Simulation summary

Formula & System & Functional & Remark & Result \\
\hline
surface reaction cyclo[CH(CH$_2$CH$_3$)CH$_2$CH$_2$CH$_2$CH$_2$CH$_2$](ads) → cyclo[C(CH$_2$CH$_3$)CH$_2$CH$_2$CH$_2$CH$_2$CH$_2$](ads) + H(ads) on Mo(111) & - & harmonic transition-state theory on optB88-vdW//rev-vdW-DF2 & the same calculation in rev-vdW-DF2 missed its lab check on barriers & log₁₀ of the forward rate constant k$_f$ (s⁻¹) at 200 °C 7.0; log₁₀ of the forward rate constant k$_f$ (s⁻¹) at 300 °C 7.9; log₁₀ of the forward rate constant k$_f$ (s⁻¹) at 400 °C 8.6; base-10 logarithm of the per-site reverse rate constant in s⁻¹ at 300 °C and unit coverages 7.5; log10 of the reaction probability per incident gas molecule at 300 °C -1.2 \\
scission of surface-bound CHCCCHCC into surface-bound CCCHCC and CH on Ru(10$\bar{1}$1) & - & harmonic transition-state theory on RPBE//rev-vdW-DF2 & no saddle, as the path falls straight to the products & log₁₀ of the forward rate constant k$_f$ (s⁻¹) at 200 °C 1.9; log₁₀ of the forward rate constant k$_f$ (s⁻¹) at 300 °C 3.8; log₁₀ of the forward rate constant k$_f$ (s⁻¹) at 400 °C 5.2; base-10 logarithm of the per-site reverse rate constant in s⁻¹ at 300 °C and unit coverages -1.0 \\
TiH(NH$_2$)F(ads) → TiHF(ads) + NH$_2$(ads) on mixed-terminated (N/Ti) TiN(100) & - & harmonic transition-state theory on rev-vdW-DF2 & this method missed its lab check on barriers & log₁₀ of the forward rate constant k$_f$ (s⁻¹) at 200 °C -4.2; log₁₀ of the forward rate constant k$_f$ (s⁻¹) at 300 °C -1.2; log₁₀ of the forward rate constant k$_f$ (s⁻¹) at 400 °C 0.8; base-10 logarithm of the per-site reverse rate constant in s⁻¹ at 300 °C and unit coverages 10.7 \\
reaction Si3H8* + I* → SiH3SiH2SiH2* + HI* on Sc/Si-terminated ScSi(010) (axes c < a < b) & - & harmonic transition-state theory on rev-vdW-DF2 & this method missed its lab check on barriers; the program warned about an electronic state; only an estimate, as no saddle converged & log10(k$_f$/s⁻¹) at 200 °C, per site at unit coverages -13.4; log10(k$_f$/s⁻¹) at 300 °C, per site at unit coverages -8.6; log10(k$_f$/s⁻¹) at 400 °C, per site at unit coverages -5.3; base-10 logarithm of the per-site reverse rate constant in s⁻¹ at 300 °C and unit coverages 8.9 \\
step in which adsorbed Al(C$_2$H$_5$)$_2$ and adsorbed TaBr$_5$ react to give adsorbed Al(C$_2$H$_5$)$_2$Br and adsorbed TaBr$_4$ on Al-terminated Al$_3$Ta(110) & - & harmonic transition-state theory on rev-vdW-DF2 & this method missed its lab check on barriers; a lower minimum lies just before the saddle & log10(k$_f$/s⁻¹) at 200 °C, per site at unit coverages 12.4; log10(k$_f$/s⁻¹) at 300 °C, per site at unit coverages 12.2; log10(k$_f$/s⁻¹) at 400 °C, per site at unit coverages 12.0 \\
H loss from SiHI$_2$* to give SiI$_2$* and H* on Si-terminated C49-TiSi$_2$(021) (a axis shortest, b axis longest) & - & harmonic transition-state theory on optB88-vdW//rev-vdW-DF2 & the same calculation in rev-vdW-DF2 missed its lab check on barriers; the surface itself rearranges; a lower path, on which other bonds change too, may exist & log₁₀ of the forward rate constant k$_f$ (s⁻¹) at 200 °C 8.4; log₁₀ of the forward rate constant k$_f$ (s⁻¹) at 300 °C 9.2; log₁₀ of the forward rate constant k$_f$ (s⁻¹) at 400 °C 9.8 \\
the reaction AlBrCl3* → AlCl3* + Br* on Al-terminated γ-TiAl(110) & - & harmonic transition-state theory on rev-vdW-DF2 & this method missed its lab check on barriers & log₁₀ of the forward rate constant k$_f$ (s⁻¹) at 200 °C 3.5; log₁₀ of the forward rate constant k$_f$ (s⁻¹) at 300 °C 5.1; log₁₀ of the forward rate constant k$_f$ (s⁻¹) at 400 °C 6.2; base-10 logarithm of the per-site reverse rate constant in s⁻¹ at 300 °C and unit coverages 1.6 \\
surface reaction SiI$_3$OC(CH$_3$)(CHC(CH$_3$)(O))(ads) → acac(ads) + SiI$_3$(ads) on CoSi$_2$(111) with Si termination & acac: acetylacetonate & harmonic transition-state theory on rev-vdW-DF2 & this method missed its lab check on barriers; a lower, chelated state may have been missed; only an estimate, as no saddle converged & log₁₀ of the forward rate constant k$_f$ (s⁻¹) at 200 °C 7.7; log₁₀ of the forward rate constant k$_f$ (s⁻¹) at 300 °C 8.8; log₁₀ of the forward rate constant k$_f$ (s⁻¹) at 400 °C 9.6 \\
the reaction Al(CH3CH(CH3)O)(N(CH3)2)* → Al(CH3CH(CH3)O)* + N(CH3)2* on Al-terminated Al3Ti(110) & - & harmonic transition-state theory on rev-vdW-DF2 & this method missed its lab check on barriers & log₁₀ of the forward rate constant k$_f$ (s⁻¹) at 200 °C 2.4; log₁₀ of the forward rate constant k$_f$ (s⁻¹) at 300 °C 4.5; log₁₀ of the forward rate constant k$_f$ (s⁻¹) at 400 °C 5.9; base-10 logarithm of the per-site reverse rate constant in s⁻¹ at 300 °C and unit coverages 8.6 \\
the reaction WHO2Cl* + H* → WO2Cl* + H2* on W(110) & - & harmonic transition-state theory on RPBE//rev-vdW-DF2 & probably too high; only an estimate, as no saddle converged & log10(k$_f$/s⁻¹) at 200 °C, per site at unit coverages -1.1; log10(k$_f$/s⁻¹) at 300 °C, per site at unit coverages 1.8; log10(k$_f$/s⁻¹) at 400 °C, per site at unit coverages 3.9; base-10 logarithm of the per-site reverse rate constant in s⁻¹ at 300 °C and unit coverages 4.5 \\
reaction AlH2(Me-amd)* → AlH(Me-amd)* + H* on Al-terminated RuAl(100) & Me-amd: N,N'-dimethylacetamidinate & harmonic transition-state theory on optB88-vdW//rev-vdW-DF2 & the same calculation in rev-vdW-DF2 missed its lab check on barriers & log₁₀ of the forward rate constant k$_f$ (s⁻¹) at 200 °C 2.0; log₁₀ of the forward rate constant k$_f$ (s⁻¹) at 300 °C 4.0; log₁₀ of the forward rate constant k$_f$ (s⁻¹) at 400 °C 5.4; base-10 logarithm of the per-site reverse rate constant in s⁻¹ at 300 °C and unit coverages 8.4; log10 of the reaction probability per incident gas molecule at 300 °C 0.0 \\
CHCHC(O)CHCC* + O* -> CCHC(O)CHCC* + OH* on Rh (211) & - & harmonic transition-state theory on r²SCAN+rVV10//rev-vdW-DF2 & the same calculation in rev-vdW-DF2 missed its lab check on barriers; the slab's lower magnetic state isn't used & log10(k$_f$/s⁻¹) at 200 °C, per site at unit coverages 0.0; log10(k$_f$/s⁻¹) at 300 °C, per site at unit coverages 2.3; log10(k$_f$/s⁻¹) at 400 °C, per site at unit coverages 3.9; base-10 logarithm of the per-site reverse rate constant in s⁻¹ at 300 °C and unit coverages -0.8 \\
SiCH3* dissociation to CH3* and Si* on NiSi(111) with mixed Ni/Si termination & - & harmonic transition-state theory on rev-vdW-DF2 & this method missed its lab check on barriers & log₁₀ of the forward rate constant k$_f$ (s⁻¹) at 200 °C 0.0; log₁₀ of the forward rate constant k$_f$ (s⁻¹) at 300 °C 2.1; log₁₀ of the forward rate constant k$_f$ (s⁻¹) at 400 °C 3.6; base-10 logarithm of the per-site reverse rate constant in s⁻¹ at 300 °C and unit coverages -0.3 \\
reaction Al(N(CH3)2)2(acac)* → Al(N(CH3)2)2* + acac* on Al-terminated θ-CuAl2(001) & acac: acetylacetonate & harmonic transition-state theory on r²SCAN+rVV10//rev-vdW-DF2 & the same calculation in rev-vdW-DF2 missed its lab check on barriers; the surface itself rearranges; DFT didn't follow the whole path & log₁₀ of the forward rate constant k$_f$ (s⁻¹) at 200 °C -1.5; log₁₀ of the forward rate constant k$_f$ (s⁻¹) at 300 °C 1.0; log₁₀ of the forward rate constant k$_f$ (s⁻¹) at 400 °C 2.7; base-10 logarithm of the per-site reverse rate constant in s⁻¹ at 300 °C and unit coverages 3.1; log10 of the reaction probability per incident gas molecule at 300 °C 0.0 \\
CH$_3$CH(ads) → CH$_3$(ads) + CH(ads) on mixed-terminated (Al/Sc) Al$_3$Sc(111) & - & harmonic transition-state theory on r²SCAN+rVV10//rev-vdW-DF2 & the same calculation in rev-vdW-DF2 missed its lab check on barriers & log₁₀ of the forward rate constant k$_f$ (s⁻¹) at 200 °C -6.0; log₁₀ of the forward rate constant k$_f$ (s⁻¹) at 300 °C -2.4; log₁₀ of the forward rate constant k$_f$ (s⁻¹) at 400 °C 0.1; base-10 logarithm of the per-site reverse rate constant in s⁻¹ at 300 °C and unit coverages 0.4 \\
H loss from SiH$_2$OCH(CH$_2$N(CH$_3$)$_2$)(CH$_3$)* to give SiHOCH(CH$_2$N(CH$_3$)$_2$)(CH$_3$)* + H* on the Ni-terminated (100) facet of δ-Ni$_2$Si (axis order b < a < c) & - & harmonic transition-state theory on rev-vdW-DF2 & this method missed its lab check on barriers & log₁₀ of the forward rate constant k$_f$ (s⁻¹) at 200 °C 10.3; log₁₀ of the forward rate constant k$_f$ (s⁻¹) at 300 °C 10.8; log₁₀ of the forward rate constant k$_f$ (s⁻¹) at 400 °C 11.1; base-10 logarithm of the per-site reverse rate constant in s⁻¹ at 300 °C and unit coverages 12.8 \\